OH-terminated amorphous SiO2 (4.1 OH nm⁻²), band of the C-C stretch of CH bonded to two C and Hf (2 modes per cell) at the reacting site after the step O-H* + (O)2Hf(C5H5)(NMe2)* → (O)3Hf(C5H5)* + HNMe2 (earlier: HfCp(NMe2)3 binds at O-H and loses NMe2 as HNMe2, then the grafted group loses NMe2 as HNMe2 to another O-H), 1.5 nm² cell by r2SCAN+rVV10 (remark: one small patch, and a learned potential made the glass; the product may have lower forms) → mean bond distance of the stretching bonds 1.416 Å, longitudinal Cartesian force constant between the bonded atoms 29.0 eV/Å²
Si(100)-(2×1), with one H on each dimer atom, band of the O-C stretch of CH3 bonded to O (mixed with the symmetric Hf-O stretch of O bonded to C and Hf; the higher in wavenumber of 2 such; one mode per cell) at the reacting site after the step Si-H* + Hf(OMe)4 → Si-Hf(OMe)3* + MeOH, 1.2 nm² cell by DFT (PBEsol) (remark: the product may have lower forms) → mean bond distance of the stretching bonds 1.395 Å
OH-terminated amorphous InGaZnO4 (6.9 OH nm⁻²), band of the symmetric C-H stretch of CH3 bonded to Si (2 modes per cell) at the reacting site before the step O-H* + O-SiMe2(NMe2)* → (O)2SiMe2* + HNMe2 (earlier: SiMe2(NMe2)2 binds at O-H and loses NMe2 as HNMe2), 1.2 nm² cell by r2SCAN+rVV10 (remark: one small patch, and a learned potential made the glass) → mean bond distance of the stretching bonds 1.095 Å, longitudinal Cartesian force constant between the bonded atoms 29.9 eV/Å²
Si0.5Ge0.5(100)-(2×1) with the single dangling bond of every dimer atom passivated by H, band of the Hf-N stretch of N bonded to two C and Hf (mixed with the rock of CH3 bonded to C; 2 modes per cell) at the reacting site after the step Si-H* + Hf(NEtMe)4 → Si-Hf(NEtMe)3* + HNEtMe, 1.2 nm² cell by rev-vdW-DF2 (remark: one random arrangement of the alloy; the product may have lower forms) → mean bond distance of the stretching bonds 2.016 Å